HSE06 run on Mg2Co3Ga in P63/mmc, (10-10) surface plane, 4.2 Å thick film finished: net spin moment = 1.00 μB/atom
PBEsol run on MoRu4Co in P-6m2, (11-20) surface plane, 4.0 Å thick film finished: net spin moment = 0.21 μB/atom
LDA run on CrFe3Ir4 in I4/mmm (remark: doubtful) finished: net spin moment = 0.55 μB/atom
optPBE-vdW run on CoNi3 in P4/mmm, (110) surface plane, 5.2 Å thick film finished: net spin moment = 0.93 μB/atom
r2SCAN run on Mn2CrGeN in I4/mcm finished: net spin moment = 1.62 μB/atom
r2SCAN run on Ni4SnSiO8 in F-43m finished: net spin moment = 0.57 μB/atom
PBEsol run on MnNiF6 in R-3, (11-20) surface, 9.9 Å film finished: net spin moment = 0.62 μB/atom
r2SCAN run on Cs2NaCrF6 in Fm-3m, (110) surface plane, 12.2 Å thick film finished: net spin moment = 0.30 μB/atom
r2SCAN run on IrCo3Si2 in Pmc21 finished: net spin moment = 0.40 μB/atom
r2SCAN run on YCo2In in Pmma, (001) surface plane, 21.2 Å thick film finished: net spin moment = 0.82 μB/atom
HSE06+D3(BJ) run on ZrV2Te6 in C2/m finished: net spin moment = 0.37 μB/atom
r2SCAN run on IrRhCoCu in P3m1, (11-20) surface plane, 4.0 Å thick film finished: net spin moment = 0.93 μB/atom
HSE06 run on VNbO4 in I41/a finished: net spin moment = 0.33 μB/atom
r2SCAN run on CsCo2P2 in I4/mmm, (100) surface plane, 12.7 Å thick film finished: net spin moment = 0.12 μB/atom
HSE06 run on IrNi5 in Cm, (010) surface plane, 3.8 Å thick film finished: net spin moment = 1.04 μB/atom
PBEsol run on MnGaGe in I4/mmm, (001) surface plane, 5.7 Å thick film finished: net spin moment = 0.70 μB/atom